Crystal  Space group  System  Functional  Remark  Result
slab model of the orthorhombic Pca21 HfO2 (111) surface (free-standing, 5 cation layers)  -  polar axis c, with 2 × (O replaced by NH) on each face per 45 Å² cell  one-shot HSE06 on r²SCAN+rVV10 orbitals and geometries  not checked against measurements; includes the effect of the field from its faces' net charge  area-normalized excess energy ΔE/2A (average of both faces, relative to the crystal and free NH3 and H2O at 0 K) 1.975 J/m^2; excess energy over the bulk monoclinic (P21/c) polymorph and free NH3 and H2O molecules at 0 K 625.4 meV per cation; total-energy change per substitution of NH for O on the bare film, with uptake of NH3 and release of H2O (negative when energetically favoured) 0.866 eV
Mo(110) (clean surface)  -  tricarbonyl(1,3-cyclohexadiene)ruthenium adsorbed, 1.12 nm² cell  optB88-vdW//r²SCAN+rVV10  not checked against measurements  adsorption energy for molecular (undissociated) adsorption, negative if favorable -4.84 eV
monoclinic HfO2, space group P21/c, doped with cobalt (9.38% of cation sites) and containing 4.69% compensating oxygen vacancies  -  stress-free, one quasi-random Hf29Co3O61 cell  DFT-LDA  the gap is narrow, which makes responses unsure  εr^S (static, mean) 16.8; ε_min^S (static, smallest principal value) 14.7; intermediate principal value of the clamped static dielectric tensor 17.5; largest principal static dielectric constant at fixed strain 18.2
aqueous conversion of [Ru(C2H5O7P2)(OH)(H2O)3]⁻ (octahedral, doublet, ligand bound by 2 phosphoryl O, protonated at alcohol O and phosphoryl O) to [Ru(C2H4O7P2)(H2O)3]⁻ (octahedral, doublet, ligand bound by 1 alcohol O and 2 phosphoryl O, protonated at phosphoryl O)  -  balanced by liquid water; ligand, in any protonation state: 1-hydroxyethane-1,1-diphosphonate  r²SCAN-D4/SMD//B3LYP-D4 with no outer waters  not checked against measurements  standard Gibbs free energy change at 25 °C 8.8 kJ/mol
CaCo2Si2  I4/mmm  r2SCAN structure  r2SCAN meta-GGA  -  ballistic conductance per unit area across the (001) plane 0.543 ×10¹⁵ S/m²; ballistic conductance per unit area across the (100) plane 0.425 ×10¹⁵ S/m²; ballistic conductance per unit area across the (110) plane 0.416 ×10¹⁵ S/m²; ballistic conductance per unit area across the (101) plane 0.449 ×10¹⁵ S/m²; ballistic conductance per unit area across the (111) plane 0.424 ×10¹⁵ S/m²
breakdown of CHOH already adsorbed on Al/Co-terminated CoAl(110) into CH* and OH*  -  -  rev-vdW-DF2  this method missed its lab check  forward barrier Ea,fwd, referenced to the adsorbed reactant 0.03 eV
bimolecular oxidative-addition reaction between PtCl2(CO)(g) and CH3CH2I(g) producing Pt(C2H5)Cl2I(CO)(g)  -  -  ωB97X-D3(BJ)  -  C–I distance in the product (broken bond) 3.42 angstrom; product Mayer bond order for the broken carbon–iodine bond 0.06; length of the newly formed Pt–C bond in the product 2.09 angstrom; Mayer bond index for the Pt-C bond formed in the product 0.82; length of the newly formed Pt–I bond in the product 2.58 angstrom; Mayer bond index for the Pt-I bond formed in the product 0.80
pristine rutile SnO2(110) after substitution of 2 Cl for each of 2.3 O/nm²  -  reaction O(surface) + 2 HCl(g) → 2 Cl(surface) + H2O(g), 1.29 nm² cell  RPA@PBEsol//r²SCAN+rVV10  not checked against measurements; sensitive to the slab's thickness  average reaction energy from zero to this coverage -2.03 eV
SiH4 on H-terminated Si0.5Ge0.5(100)-(2×1), with one H per dimer atom  -  coverage 0.82 per nm², intact  rev-vdW-DF2//r²SCAN+rVV10  not checked against measurements; one random arrangement of the alloy  adsorption energy (negative if bound) -0.20 eV
oxygen vacancy in amorphous InGaZnO4 (cooling rate 270 K/ps)  -  168-atom sample no. 3, Fermi level at the conduction band minimum, against ½O2  r2SCAN meta-GGA  a learned potential made the glass; not checked against measurements  minimum formation energy among the sites for charge +2 2.09 eV; minimum formation energy among the sites for charge 0 2.24 eV
electron-impact cracking of Si(SiCl3)Cl gas to SiCl⁺ + SiCl3 + 2e⁻  -  -  PBE0-D3(BJ)//ωB97X-D3(BJ)  not checked against measurements  Eth (thermochemical, 0 K) 9.93 eV
transition state of the gas-phase reaction CoCp2 + SiH(NH2)3 → CoHCp + Si(NH2)3(cyclo[CHCHCHCHCH])  -  doublet path; second reactant: a molecular model of a hydride on nitride; surface modeled: silicon nitride  ωB97X-D3(BJ)  another of the model's groups binds in the highest saddle, which may lie too low  interatomic distance R(Si-C) of the incipient bond 2.40 angstrom; Mayer bond index for the forming Si-C bond 0.40
the reaction Sc(acac)2* → Sc(acac)* + acac* on Al/Sc-terminated Al3Sc(111)  -  acac: acetylacetonate  harmonic transition-state theory on optB88-vdW//rev-vdW-DF2  the same calculation in rev-vdW-DF2 missed its lab check on barriers; an earlier saddle may be higher  log10(kf/s⁻¹) at 200 °C 5.5; log10(kf/s⁻¹) at 300 °C 7.0; log10(kf/s⁻¹) at 400 °C 8.0; log10 of the reverse reaction rate per site in s⁻¹ at unit coverages and 300 °C 11.8
near-interface N dangling bond back-bonded to three Ga for Si3N4 on polar Al0.25Ga0.75N faces  -  0.9 Å into the Al0.25Ga0.75N from interface 2, the N face, (000-1), of Al0.25Ga0.75N against Si3N4, total charge 0, reaction: N• + H2 → N-H + H  r2SCAN meta-GGA  one path at one site in one model; the released atom ends up bonded, not free; not checked against measurements  reverse activation energy 1.07 eV
H interstitial in amorphous In-Ga-Zn-O (In:Ga:Zn = 3:2:1)  -  174-atom sample no. 2, Fermi level at the conduction band minimum, against ½H2  HISS  a learned potential made the glass; not checked against measurements  minimum formation energy among the sites for charge +1 -0.70 eV; defect formation energy at the lowest-energy site (q = -1, only the hydride counted for q = -1) 0.43 eV
AlN  -  calcium at the aluminum position, net spin 2 μB at charge +1 and 1 μB at charge 0  DD-r²SCAN  from an extrapolated curve; such barriers missed their lab check, and real ones can be far lower  ΔEb for hole capture, q = 0 (classical, from potential energy curves along the configuration coordinate) 0.01 eV